Computed values

According to PBE+D3(BJ), ZrTiS$_4$ (space group P$\bar{3}$m1, no. 164) (ε$_{biax}$ = +2.4% in the (0001) plane) (remark: doubtful: the gap is so narrow that the bands may be crossed or inverted) has a theoretical E$_g$^dir of 0.174 eV.